Computed values

compound, symmetry, system, method, remark, result
"Si-O bond rupture in the Si(CH₂SiH₃)(OH)₂-OSiH₃ model cluster by H₃PO₄-assisted water attack in aqueous solution, representing a low-k film or a silane monolayer", -, "3 further explicit waters, etchant at 1 mol/L, associative path", ωB97M-V/SMD//B3LYP-D4, "this method missed its lab check; in ωB97M-V/SMD it lies below a neighboring minimum, so is no barrier from that side", "free energy of TS1 with respect to the isolated reactants at 25 °C (Si–O formation with 3 H transfers) 95.1 kJ/mol; Gibbs free energy ΔG at 25 °C of the second transition state, in which the Si–O bond breaks and H is transferred, referenced to infinitely separated reactants 86.5 kJ/mol"
zinc-blende GaP, F-43m, "Nb on Ga's site, charge +1, spin 1/2, about D2d symmetry, nucleus: P with 3 Ga at 2.39 to 2.41 Å and 1 Nb at 2.42 Å, 2.42 Å from the atom with the most spin, mean of 4 alike", r²SCAN on HSE06 geometries, -, spin-up minus spin-down electron count in the atom's Voronoi cell 0.008 electrons